Simulation summary

TiSi2 (Fddd), I trapped at a vacancy of Ti, I next to 4 Ti and 10 Si, one Si atom moved from its own site to a site of Ti by r2SCAN (remark: not checked against measurements; the small cell strains the interstitial, raising its energy) → Eb of interstitial I to the vacancy (no ZPE, Eb > 0 for attraction) 2.41 eV, ZPE-corrected binding energy of interstitial iodine to the vacancy (positive for attraction) 2.41 eV